First-principles data

TiSiO4 in Cmmm, +1.5% biaxial strain in the (010) plane | PET-MAD-S 1.6 (machine-learned potential) | E(ε) − E(0) 9.649 meV per atom | average in-plane normal stress (+ tensile, − compressive) 11.00 GPa
SnGe3Si2N8 in Pm, +1.6% biaxial strain in the (001) plane, other dimensions held | PBEsol (remark: doubtful) | E(ε) − E(0) 6.765 meV per atom
Ta2NbN3 in Imm2, +2.4% biaxial strain in the (001) plane | MACE-MPA-0 (machine-learned potential) | E(ε) − E(0) 17.76 meV per atom | average in-plane normal stress (+ tensile, − compressive) 10.06 GPa
GaAl2As3 in P3m1, -1% biaxial strain in the (11-20) plane | PET-OMAD-S (machine-learned potential) | E(ε) − E(0) 1.987 meV per atom | average in-plane normal stress (+ tensile, − compressive) -1.394 GPa
GeSe, isolated sheet, +3% biaxial strain in its plane | PET-OMat-S (machine-learned potential) | E(ε) − E(0) 10.50 meV per atom | average in-plane stress (tensile positive) 1.188 N/m
MgCdZn2Te4 in Cm, +1.5% biaxial strain in the (001) plane | PBEsol | E(ε) − E(0) 2.437 meV per atom | average in-plane normal stress (+ tensile, − compressive) 0.895 GPa
Al3V3N8 in R-3m, -1.5% biaxial strain in the (0001) plane | PBE | E(ε) − E(0) 6.119 meV per atom | average in-plane normal stress (+ tensile, − compressive) -6.478 GPa
rock-salt NaCl in Fm-3m, +1% uniaxial strain along [001] | PBEsol | E(ε) − E(0) 0.188 meV per atom | uniaxial tensile stress (negative in compression) 0.497 GPa